Within HSE06 on r2SCAN geometries, a Zn atom (bonded to 4 O; 3.46 Å from the defect) at an O vacancy (charge 0; the missing O was bonded to 1 Ga and 3 Zn; nearest metals Zn at 1.5 Å, Ga at 1.6 Å, Zn at 2.0 Å, Zn at 2.7 Å and Zn at 3.5 Å) in amorphous In-Ga-Zn-O (In:Ga:Zn = 1:3:6) (remark: such values missed their lab check; a learned potential made the glass) is found to have a QCC C_Q for Zn-67 of 14.1 MHz.

Within RPBE//rev-vdW-DF2, MoO2F2 on Mo(110) with 3.6 preadsorbed C2H5 per nm² (1.12 nm² cell) (remark: the same calculation in rev-vdW-DF2 missed its lab check on clean surfaces; it may split as it lands) is found to have a weakening of adsorption relative to the clean surface (positive if weaker) of 0.46 eV.

Within HSE06, the point defect Mo_i in monoclinic zirconium(IV) oxide (#14) is found to have a d_min(Mo–O), q = -1 of 2.11 Å and a d_min(Mo–O), q = -2 of 2.14 Å.

Within r2SCAN+rVV10, an unsupported orthorhombic SnO2(001) film (α-PbO2 type, Pbcn, 3 cation layers) (indexed on a 4.7 × 5.7 × 5.2 Å cell, bare) (remark: not checked against measurements) is found to have an effective coordination number (ECoN) of cation layer 1, counted from the surface (average of the two surfaces) of 4.8 and an effective coordination number (ECoN) of cation layer 2, counted from the surface (average of the two surfaces) of 5.9.

An N atom (bonded to 3 C, and to Ta of the surface) of intact adsorbed NMe3 on uncovered, distorted (100) face of TaN in its cubic phase (coverage 0.65 per nm²) was studied in r2SCAN+rVV10 (remark: the thin slab distorts; the surface is metastable, as it has a lower form), where its N–C bond length equals 1.48 Å, its bond length between adsorbate N and surface Ta equals 2.43 Å and its height along the surface normal, measured from the adsorbate-free slab's topmost heavy atom equals 1.8 Å.

Within PBEsol with a finer k-mesh on r2SCAN+rVV10 geometries, an MFM capacitor at V = 0 (film: Pca21 Hf0.5Zr0.5O2 (001), both electrodes: W (110)) (8 cation planes thick, ordered alloy, bcc W strained to fit the film, abrupt single-domain model, polarization counted from cubic fluorite, with 1/2 O removed for each outermost cation at its top interface, at the top electrode) (remark: the same calculation in r2SCAN+rVV10 missed its lab check; includes any change in the interface's bonding) is found to have an electron barrier change ΔΦ_n upon polarization switching (away from the electrode minus toward it) of 0.33 eV.

Within RPBE, a single Hf adatom at a triangular-microfacet step edge (B step) on the (111) face of Ag (remark: the same calculation in r2SCAN+rVV10 missed its lab check on barriers; the adatom is metastable, as it's lower once it enters or rearranges the surface) is found to have a terrace hopping barrier, upper terrace of 0.038 eV, an activation energy for adatom hopping along the foot of the step of 0.119 eV, an E_a for step descent by hopping (initial state at the upper step edge) of 0.733 eV, an Ehrlich–Schwoebel barrier for hopping (step-descent saddle energy minus terrace saddle energy) of 0.695 eV, a step-edge exchange barrier for downward transport, referenced to the adatom at the upper edge of 0.041 eV and an Ehrlich–Schwoebel barrier for exchange (step-descent saddle energy minus terrace saddle energy) of 0.003 eV.

Within TASK, interstitial H near the interface of amorphous SiO2 on monolayer MoS2 (5.1 Å into the amorphous SiO2 from interface 2, bonded to 1 O at charge +1, bonded to 1 Si at charge -1) (remark: one site in one model; one charge is only metastable; its depth differs with its charge; the same calculation in HSE06 missed its lab check) is found to have a (+1/0) charge transition level above the VBM of monolayer MoS2 of 2.03 eV.

Within PBE0-D3(BJ)/SMD//B3LYP-D4, the aqueous cleavage of the Ge-Si bond of Ge(OH)3-SiH3 (a cluster model of SiGe) by water (helped by NH3) (3 further explicit waters, etchant at 1 mol/L, associative path) (remark: this method missed its lab check; ωB97M-V's barriers for Ge and SiGe are far above those from measured etch rates) is found to have a maximum Gibbs energy rise from the reactants or any minimum to a later transition state at 25 °C of 114.8 kJ/mol and a log10 of the per-bond transition state theory rate in s⁻¹ at 25 °C in 1 M etchant of -7.3.

Within r2SCAN+rVV10//rev-vdW-DF2, the reaction Al(C2H5)F2* → AlF2* + C2H5* on Al-terminated Ni2Al3(10-11) (remark: this method puts whole depositions too far uphill) is found to have an energy of reaction with all species adsorbed separately of 0.36 eV.

Within r2SCAN, a Ga atom (bonded to 5 O; 3.59 Å from the defect) at an O vacancy (charge 0; the missing O was bonded to 3 Ga; nearest metals Ga at 1.4 Å, Ga at 1.7 Å, Ga at 2.1 Å, Ga at 3.1 Å and Ga at 3.6 Å) in amorphous In-Ga oxide (In:Ga = 1:5) (remark: not checked against measurements; a learned potential made the glass; with the core hole its sign may differ) is found to have an initial-state Ga 1s core-level shift (CLS) from the mean Ga binding energy in the defect-free film of -0.02 eV and an initial-state gallium 1s core-electron binding energy minus that of the same atom without the defect of 0.01 eV.

the Si-H bond of Si(SiH3)(OH)2-H, a model cluster for silicon, oxidized by aqueous H2O2 in the presence of NH3 (3 further explicit waters, etchant at 1 mol/L, its parts already together, multistep oxidation) was studied in LC-ωPBE-D3(BJ)/SMD//B3LYP-D4 (remark: this method missed its lab check), where its maximum Gibbs energy rise from the reactants or any minimum to a later transition state at 25 °C equals 96.7 kJ/mol and its base-10 logarithm of the per-bond Eyring rate in s⁻¹ at 25 °C and a pre-associated etchant concentration of 1 mol L⁻¹ equals -4.1.

Y migration by the vacancy mechanism in MoSi2 (I4/mmm) (on Mo's site, paired with a vacancy of Mo) was studied in r2SCAN (remark: not checked against measurements; may not be converged with the cell's size), where its binding energy of the solute–vacancy pair (positive values mean binding) equals 0.46 eV.

Within HSE06-D3(BJ)//r2SCAN+rVV10, the reaction SiH3Cl(g) → SiH3* + Cl* (dissociative adsorption; SiH3 goes to the Ge rest atom and Cl to the Ge adatom) at an adatom and the nearest rest atom (bare Ge and bare Ge) on clean (111) surface of germanium in its 2×2 adatom reconstruction (1.66 nm² cell) (remark: r2SCAN+rVV10 missed its lab check on barriers) is found to have a ΔE‡ (from the adsorbed state) of 0.33 eV, a saddle-point energy relative to the separated reactants of -0.15 eV, a reverse activation energy of 1.08 eV and an overall energy barrier (largest rise from any state to a later one) of 0.33 eV.

Within r2SCAN, O diffusion along the Σ3 (112)[1-10] symmetric tilt grain boundary in bcc Nb (remark: this method missed its lab check) is found to have an activation energy for migration of interstitial O along [1-10] of 1.54 eV and an activation energy for migration of interstitial O along [11-1] of 1.49 eV.

the attack of aqueous HF2⁻ that breaks the Si–Si bond of the Si cluster model SiH3-SiH3 (1 further explicit water, etchant at 1 mol/L, associative path) was studied in LC-ωPBE-D3(BJ)/SMD//B3LYP-D4 (remark: this method missed its lab check; with so few waters the separated reactants lie too high, so the etchant seems too reactive), where its reactant-complex free energy at 25 °C, referenced to the free reactants equals 32.3 kJ/mol, its Gibbs free energy of the intermediate (adduct) relative to the separated reactants at 25 °C equals 67.3 kJ/mol, its G_rel of TS2 (Si–Si scission + 2 H transfers, 25 °C, zero at isolated reactants) equals 111.1 kJ/mol and its ΔG of the product complex vs. separated reactants (25 °C) equals -65.7 kJ/mol.